Computed values

F on O's site in amorphous InGaZnO4 (cooled at 270 K/ps), at an O site originally bonded to Ga at 1.89 Å, Zn at 2.04 Å, Zn at 2.04 Å, Zn at 2.10 Å, Fermi level at the conduction band minimum, against ½F2 and ½O2 by r²SCAN (remark: a learned potential made the glass; not checked against measurements; one site in one model; may include the glass's own relaxation) → formation energy in charge state +1 -1.33 eV